Computed values

Task: estimate the HSE result for Ge3Se2I2 (C2/m, #12).
Answer: calculated electronic band gap 1.13 eV